First-principles data

GGA-PBEsol run on PtCuAl4 (No. 12) finished: average volume per atom = 16 Å3/atom
HSE run on Ga3Al2P4Sb (No. 8), (010) surface plane, thickness t = 3.9 Å finished: calculated minimum direct energy gap = 2.613 eV
r²SCAN run on La2Zn4GaAl3 (No. 115) finished: a-axis lattice constant = 4.313 Å, length of lattice vector c = 10.66 Å
BLYP run on Hf5In3 (No. 123), (110) surface plane, thickness t = 8.7 Å finished: D(E) averaged from about 0.2 eV below to about 0.2 eV above EF = 1.134 states/eV per atom
GGA-PBEsol run on Ti4Pt4GeSi3 (No. 160), neutral V_Si (site 3 of 3), supercell of 36 atoms (remark: doubtful: the moment doesn't fit the electron count, so bands are partly filled on this k-mesh) finished: total spin magnetic moment of the cell = 0.834 μB, largest local spin magnetic moment μ_spin = 0.083 μB
r²SCAN run on Sc4AgCu2Ga (R-3m), (10-10) surface, 6.7 Å film finished: work function φ = 3.4 eV
HSE run on Sr2AgZn (P4/mmm), (110) surface, 10.9 Å film finished: work function φ = 2.7 eV
r²SCAN run on CsAgF3 (No. 12) finished: D(E) averaged from about 0.4 eV below to about 0.4 eV above EF = 0.263 states/eV per atom
BEEF-vdW run on Hf4CuZn (P4/mcc), neutral Hf-on-Cu antisite, 24-atom cell finished: D(E) averaged from about 0.4 eV below to about 0.4 eV above EF = 1.019 states/eV per atom
r²SCAN+SOC run on VPd9Zn2 (No. 123), neutral Vac_Pd (site 3 of 4), relative to the pure elements, supercell of 48 atoms (remark: doubtful: it includes the strain energy of another functional's geometry) finished: E_f = 1.4 eV
GGA-PBEsol run on V3Mo2Al (P4/mmm) finished: average volume per atom = 14 Å3/atom
HSE run on PbSn5Se2S4 (No. 5) (remark: doubtful: it includes the strain energy of another functional's geometry) finished: alloy formation enthalpy from the C2/m parent compounds PbSn5Se6 and PbSn5S6 = 4.317 meV atom⁻¹
GGA-PBEsol run on Bi2SSe2, neutral Se vacancy (6-fold site) in a sheet, 35-atom cell (remark: doubtful) finished: ionization energy = 5.5 eV
M08-SO run on InGa4BP6 (No. 1) finished: calculated largest gap near EF = 3.330 eV, calculated energy of the lowest unoccupied state relative to the highest occupied state = 3.330 eV
LDA run on NbRu3Ge2 (No. 123), neutral V_Ru (13-fold site), relative to the pure elements, supercell of 24 atoms finished: E_f = 1.7 eV
r²SCAN+SOC run on Ag2Al (No. 15), (001) surface plane, thickness t = 9.2 Å finished: D(E) averaged from about 0.2 eV below to about 0.2 eV above EF = 0.343 states/eV per atom
r²SCAN run on Heusler ZrNi2Ga (Fm-3m), (110) surface, 4.3 Å film finished: D(E) averaged from about 0.2 eV below to about 0.2 eV above EF = 0.934 states/eV per atom
LDA run on ReCoSi (P-62m) finished: D(E) averaged from about 0.4 eV below to about 0.4 eV above EF = 0.855 states/eV per atom
N12 run on ordered Hg0.25Zn0.75Se (No. 156), (11-20) surface plane, thickness t = 10.1 Å finished: electron affinity χ = 4.0 eV
GGA-PBEsol run on Ba2Ga3Si (Fmmm), Ge substituting for Si, 1 in 4 finished: D(E) averaged from about 0.4 eV below to about 0.4 eV above EF = 0.518 states/eV per atom
v2-sregTM run on V2MoO6 (No. 136), (100) surface plane, thickness t = 9.3 Å (remark: doubtful) finished: calculated band-gap energy = 0.0 eV
PBEsol+DMFT run on VRu3Te6 (No. 148) finished: largest screened d-shell local moment in the paramagnetic phase = 0.457 μB, largest equal-time local magnetic moment of any d shell = 1.972 μB, m*/m_band = 1.266
GGA-PBEsol run on Cs2InBr2Cl3 (No. 42) finished: ΔHf = -1.6 eV/atom
r²SCAN run on Ru3CuAl6 (No. 38) finished: calculated band-gap energy = 0.0 eV